Computed values

Formula, Symmetry, System, Method, Remark, Result
La6Co2Ni, P-31m, -, DFT-PBEsol, -, density of states within about 0.2 eV of the Fermi energy 1.045 states/eV per atom
Nb5Ru6Pd, Immm, "(001) surface, 19.1 Å film", DFT (LDA), -, density of states within about 0.2 eV of the Fermi energy 0.724 states/eV per atom
Co2NiAl4, R3m, -, AM05, -, density of states within about 0.2 eV of the Fermi energy 0.744 states/eV per atom; spin polarisation near the Fermi level -19.29 %; maximum atom-resolved spin moment 0.704 Bohr magnetons
HfAu2Al, P63/mmc, -, r2SCAN+SOC, -, density of states within about 0.2 eV of the Fermi energy 0.452 states/eV per atom
TaMoN, R3m, "(11-20) surface, film thickness 5.9 Å", BEEF-vdW, -, density of states within about 0.2 eV of the Fermi energy 0.636 states/eV per atom
Sc5SeS5, C2/m, "(100) surface, film thickness 5.5 Å", hybrid DFT (HSE06), -, density of states within about 0.2 eV of the Fermi energy 0.285 states/eV per atom
TiRh5Ga4, P4/mmm, -, hybrid DFT (HSE06), -, density of states within about 0.2 eV of the Fermi energy 0.217 states/eV per atom
RhPd3, I4/mmm, "(100) surface, film thickness 3.9 Å", HSE12s, -, density of states within about 0.2 eV of the Fermi energy 0.414 states/eV per atom; spin polarisation near the Fermi level -45.57 %; maximum atom-resolved spin moment 1.947 Bohr magnetons
Sc4Ru3Si, P4/mmm, "(110) surface, film thickness 9.1 Å", r2SCAN+SOC, -, density of states within about 0.2 eV of the Fermi energy 0.754 states/eV per atom
Ru2Co2NiAl5, -, "(11-20)-oriented film, ca. 8 Å thick, in the ordered crystal's own setting", DFT (LDA), -, density of states within about 0.2 eV of the Fermi energy 0.726 states/eV per atom
Ti3Nb2Ru5, P4/mmm, -, DFT (LDA), -, density of states within about 0.2 eV of the Fermi energy 0.721 states/eV per atom
Mg2Si, P-62m, -, hybrid DFT (HSE06), -, density of states within about 0.2 eV of the Fermi energy 0.160 states/eV per atom
Ba2Cu4Zn5, C2/m, "(100) surface, 10.2 Å film", hybrid DFT (HSE06), -, density of states within about 0.2 eV of the Fermi energy 0.381 states/eV per atom
TiNbMo, P3m1, "(11-20) surface, film thickness 8.9 Å", hybrid DFT (HSE06), -, density of states within about 0.2 eV of the Fermi energy 0.810 states/eV per atom
Ta2CoSi2, C2/m, "(100) surface, film thickness 12.6 Å", DFT-PBEsol, -, density of states within about 0.2 eV of the Fermi energy 0.618 states/eV per atom
V4Cr3, Cm, "(010) surface, film thickness 7.2 Å", BLYP, -, density of states within about 0.2 eV of the Fermi energy 1.251 states/eV per atom
Pt2Cu, -, "(0001) film, about 13 Å thick, with Ni for the outermost Pt", LDA (VWN), doubtful, density of states within about 0.2 eV of the Fermi energy 1.585 states/eV per atom
MgMo4Ir5, P4/mmm, "(101) surface, film thickness 11.0 Å", DFT (r2SCAN), -, density of states within about 0.2 eV of the Fermi energy 0.749 states/eV per atom
V3Ir, Fm-3m, "(110) surface, film thickness 8.4 Å", GAM, -, density of states within about 0.2 eV of the Fermi energy 0.991 states/eV per atom
TaRhP, Pnma, "(010) surface, 5.6 Å film", r2SCAN+SOC, -, density of states within about 0.2 eV of the Fermi energy 0.646 states/eV per atom
Ta5Mn4Fe, P4/mmm, -, hybrid DFT (HSE06), doubtful, density of states within about 0.2 eV of the Fermi energy 0.225 states/eV per atom
Zr3TaTe8, R-3m, "two-dimensional crystal, N = 2 layers", r2SCAN+SOC, doubtful, density of states within about 0.2 eV of the Fermi energy 0.380 states/eV per atom
VPt2Pd6, Fmmm, "(100) surface, film thickness 5.8 Å", DFT (r2SCAN), -, density of states within about 0.2 eV of the Fermi energy 0.962 states/eV per atom
Ga2Al3, R-3m, "(10-11) surface, film thickness 5.0 Å", DFT-PBEsol, doubtful, density of states within about 0.2 eV of the Fermi energy 0.351 states/eV per atom
Mg2Ni4C, I4_1/amd, "(001) surface, film thickness 11.2 Å", DFT-PBEsol, -, density of states within about 0.2 eV of the Fermi energy 0.734 states/eV per atom
Rh8Co, I4/mmm, "(100) surface, 8.0 Å film", hybrid DFT (HSE06), not the ground state, density of states within about 0.2 eV of the Fermi energy 0.594 states/eV per atom; spin polarisation near the Fermi level -49.11 %; maximum atom-resolved spin moment 2.370 Bohr magnetons
Ti2TaGe, P4/mmm, -, HSE12+SOC, -, density of states within about 0.2 eV of the Fermi energy 0.478 states/eV per atom; mean Fermi velocity ⟨vF⟩ 4.208 10⁵ m/s
CaNiSiGe2, I4mm, "(100) surface, 4.2 Å film", TM, -, density of states within about 0.2 eV of the Fermi energy 0.650 states/eV per atom
TiRuCoAl, F-43m, "(110) surface, 8.3 Å film", r2SCAN+rVV10, -, density of states within about 0.2 eV of the Fermi energy 0.496 states/eV per atom
AgCu5, Amm2, "(110) surface, film thickness 4.4 Å", AM05, -, density of states within about 0.2 eV of the Fermi energy 0.269 states/eV per atom
SrAuBi, P-6m2, -, HLE17, -, density of states within about 0.2 eV of the Fermi energy 0.138 states/eV per atom
Sr2PtZn, P2_1/m, "(100) surface, film thickness 5.8 Å", hybrid DFT (HSE06), -, density of states within about 0.2 eV of the Fermi energy 0.494 states/eV per atom